Simulation summary

compound; symmetry; theory; result
YScZn6; P4/mmm; DFT (r2SCAN); "lattice constant a 4.529 Å; lattice constant c 6.502 Å; density 6.552 g/cm³; mean distance to the nearest neighbour 2.760 Å"
PdS2Cl6; P-1; EV93; calculated smallest direct gap 1.727 eV